DFT results

Task: estimate the r²SCAN result for CoAl6Ge2 (P-6) (-1.5% axial strain in the [11-20] direction).
Answer: average volume per atom 16.2 Å^3/atom

Task: estimate the GGA-PBEsol result for Ti3W3Al2C4 (P3m1) (-1.6% axial strain in the [0001] direction).
Answer: calculated bandgap energy 0.00 eV

Task: estimate the PET-MAD-S 1.6+D3(BJ) (machine-learned potential) result for CaMgSn2P4 (I-4).
Answer: isotropic shear modulus μ (Hill approximation) 15.70 GPa, Young's modulus E in the Hill approximation 42.77 GPa, elastic tensor component C11 88.48 GPa, elastic tensor component C12 45.69 GPa, elastic tensor component C13 48.98 GPa and elastic tensor component C33 46.70 GPa

Q: What does MGGAC give for Ag2CdSiS2Se2 (C2)?
A: The electron band mass is 0.22 m₀.

Q: What does HSE06 give for Cs4Au2SbP (Amm2)?
A: The electron band mass is 0.48 m₀.

Task: estimate the PET-OMat-S (machine-learned potential) result for Ag8Cu (C2/m).
Answer: formation energy 0.03 eV atom⁻¹

Task: estimate the r²SCAN result for Co2PtMn (Pmmm) (remark: not the ground state; doubtful: it relaxed to a cell whose proportions differ from the given one's by over 8%; without LO-TO splitting).
Answer: highest phonon wavenumber at q = 0 (without LO–TO splitting) 270 cm-1

Q: What does HSE06 give for MnGa2Al6 (P-62m) (+2% uniaxial strain along [0001])?
A: The calculated bandgap energy is 0.00 eV.

Task: estimate the GGA-PBEsol result for Ti8Co3Cu (C222).
Answer: density of states within about 0.4 eV of the Fermi energy 1.447 states/eV per atom

Q: What does rVV10 give for HfPd2Se6 (C2/m) (under biaxial strain of -1% in the (010) plane)?
A: The average volume per atom is 23.5 Å^3/atom.

Q: What does LDA give for Nb2RuPt3Si4 (P-4m2) (at a pressure of 15 GPa)?
A: The density of states within about 0.2 eV of the Fermi energy is 0.501 states/eV per atom.

Task: estimate the HSE06 result for SrCa3Ir2Ag2N2 (Pmma) (remark: doubtful: it includes the strain energy of another functional's geometry).
Answer: total energy with respect to the Fmmm-ordered phase -5.287 meV per atom

Q: What does GGA-PBEsol give for Si5Ge6C (Pm) (at 3 GPa)?
A: The average volume per atom is 18.9 Å^3/atom.

Task: estimate the r²SCAN result for B1 yttrium(III) nitride.
Answer: B0 170 GPa

Q: What does r²SCAN+rVV10 give for Fe2Pt3Pd7 (C2/m) (at the lattice parameters of Fe2Pt3Ni7)?
A: The density of states within about 0.4 eV of the Fermi energy is 0.696 states/eV per atom, the electron spin polarization in an energy window around EF is -23.91 % and the maximum spin magnetic moment on a single atom is 3.328 μ_B.

Q: What does GGA-PBEsol give for TaRh2Al5 (Cm)?
A: The average volume per atom is 14.9 Å^3/atom.

Task: estimate the vdW-DF3-opt1 result for TiMo2TaTe8 (P-6m2).
Answer: formation energy -0.33 eV atom⁻¹

Task: estimate the rSCAN result for Ta2B (I4/mcm).
Answer: density of states within about 0.2 eV of the Fermi energy 0.439 states/eV per atom

Task: estimate the SevenNet-l3i5 (machine-learned potential) result for Sr2Ta2O7 (strontium pyrotantalate) (Cmc21) (+1.5% axial strain along [010] at fixed cross-section).
Answer: total energy per atom referenced to zero strain 1.750 meV per atom and longitudinal stress in uniaxial tension (+) or compression (−) 2.675 GPa

Q: What does MACE-MPA-0 (machine-learned potential) give for NiPd2Sn4 (Cm) (remark: without LO-TO splitting)?
A: The highest phonon wavenumber at q = 0 (without LO–TO splitting) is 191 cm-1.

Task: estimate the GGA-PBEsol result for Pt5Pd2Zn (I4/mmm).
Answer: average volume per atom 14.6 Å^3/atom

Q: What does SevenNet-0 (machine-learned potential) give for PdAu3Sn6 (P3m1) (-1.6% biaxial strain in the (0001) plane)?
A: The average volume per atom is 24.3 Å^3/atom.

Task: estimate the rev-vdW-DF2 result for CaV2O2F8 (C2/m) (at a pressure of 1 GPa).
Answer: average volume per atom 13.5 Å^3/atom

Task: estimate the HSE06 result for Pb2CaNAs (P4/mmm) (remark: doubtful: it includes the strain energy of another functional's geometry).
Answer: formation energy -0.02 eV atom⁻¹